Computed values

With r²SCAN+rVV10, we obtain for scandium(II) iodide [P-3m1] a least plasma energy over polarisations of 0.51 eV, a share of sunlight that a flat surface absorbs of 69 %, a plasmonic quality −ε1/ε2 at 633 nm of 0.00 and a reflectance at 633 nm of 7 %.
With PBEsol, we obtain for KAg2Sn2 [I4/mmm] (wavelength: 633, thickness: 10) a least plasma energy over polarisations of 4.65 eV, a ratio of the second-greatest to the greatest of the three principal plasma energies of 0.82, a width of the clear window above the lowest plasmon of 0.00 eV, a reflectance at 633 nm of 48 %, a plasmonic quality −ε1/ε2 at 633 nm of 0.00 and a lightness L* of 76.
With r²SCAN+rVV10, we obtain for SrAuO2 [P4/mmm] a least plasma energy over polarisations of 0.67 eV, a share of sunlight that a flat surface absorbs of 46 %, a plasmonic quality −ε1/ε2 at 633 nm of 1.59 and a reflectance at 633 nm of 62 %.
Calculations on Sr5Cu6ThO12 [C2/m] with r²SCAN+rVV10 yield a least plasma energy over polarisations of 0.22 eV, a share of sunlight that a flat surface absorbs of 60 %, a reflectance at 633 nm of 16 %, a transmittance of daylight through a film 10 nm thick of 87 %, a contrast of the reflectance between polarisations at 633 nm of 2 points and a ratio of the second-greatest to the greatest of the three principal plasma energies of 0.99.
Calculations on RbScBrCl2 [Cmcm] with r²SCAN+rVV10 yield a least plasma energy over polarisations of 0.68 eV, a share of sunlight that a flat surface absorbs of 78 %, a plasmonic quality −ε1/ε2 at 633 nm of 0.00 and a reflectance at 633 nm of 13 %.
Calculations on RbBa3Bi4O12 [R-3c] with r²SCAN yield a least plasma energy over polarisations of 3.61 eV, a share of sunlight that a flat surface absorbs of 53 %, a plasmonic quality −ε1/ε2 at 633 nm of 0.00, a reflectance at 633 nm of 1 %, a transmittance of daylight through a film 10 nm thick of 90 % and a contrast of the reflectance between polarisations at 633 nm of 0 points.
Calculations on CaTaN2 [P63/mmc] with r²SCAN yield a least plasma energy over polarisations of 3.84 eV, a share of sunlight that a flat surface absorbs of 51 %, a transmittance of daylight through a film 200 nm thick of 1 % and a ratio of the second-greatest to the greatest of the three principal plasma energies of 1.
With PBEsol, we obtain for Au2GaAl3 [Pn-3m] (wavelength: 633, thickness: 10) a least plasma energy over polarisations of 7.44 eV, a ratio of the second-greatest to the greatest of the three principal plasma energies of 1, a reflectance at 633 nm of 34 %, a plasmonic quality −ε1/ε2 at 633 nm of 0.00, a lightness L* of 74 and a redness a* of -5.
Calculations on SrHf2N3 [P-3m1] with r²SCAN+rVV10 yield a least plasma energy over polarisations of 4.23 eV, a share of sunlight that a flat surface absorbs of 47 %, a plasmonic quality −ε1/ε2 at 633 nm of 0.17, a reflectance at 633 nm of 26 % and a contrast of the reflectance between polarisations at 633 nm of 40 points.
With PBEsol, we obtain for PtCuIn3Sn [Pmm2] (wavelength: 900, thickness: 10) a least plasma energy over polarisations of 6.28 eV, a reflectance at 900 nm of 73 %, a plasmonic quality −ε1/ε2 at 900 nm of 0.61, a lightness L* of 87, a redness a* of -1 and a yellowness b* of -1.
With r²SCAN+rVV10, we obtain for Na3Cu4S4 [P2/m] a least plasma energy over polarisations of 0.33 eV, a share of sunlight that a flat surface absorbs of 74 %, a plasmonic quality −ε1/ε2 at 633 nm of 0.00 and a reflectance at 633 nm of 16 %.
With r²SCAN+rVV10, we obtain for YCCl [C2/m] a least plasma energy over polarisations of 0.19 eV, a share of sunlight that a flat surface absorbs of 51 %, a plasmonic quality −ε1/ε2 at 633 nm of 0.00, a reflectance at 633 nm of 38 %, a transmittance of daylight through a film 10 nm thick of 93 % and a contrast of the reflectance between polarisations at 633 nm of 83 points.
With PBEsol, we obtain for ZnAl [P63/mmc] (wavelength: 633, thickness: 10) a least plasma energy over polarisations of 8.94 eV, a ratio of the second-greatest to the greatest of the three principal plasma energies of 0.91, a reflectance at 633 nm of 91 %, a plasmonic quality −ε1/ε2 at 633 nm of 2.63, a lightness L* of 96 and a redness a* of 0.00.
With PBEsol, we obtain for Zn3F7 [Pmmm] (wavelength: 633, thickness: 10) a least plasma energy over polarisations of 0.32 eV.
Calculations on BaYSi4 [P6/mmm] (wavelength: 633, thickness: 10) with PBE yield a least plasma energy over polarisations of 2.82 eV, a reflectance at 633 nm of 67 %, a plasmonic quality −ε1/ε2 at 633 nm of 0.63, a lightness L* of 83, a redness a* of 1 and a yellowness b* of 5.
Calculations on TiTaS4 [P2/m] (wavelength: 633, thickness: 10) with r²SCAN yield a least plasma energy over polarisations of 1.00 eV, a reflectance at 633 nm of 39 %, a plasmonic quality −ε1/ε2 at 633 nm of 0.00, a lightness L* of 68, a redness a* of -3 and a yellowness b* of 18.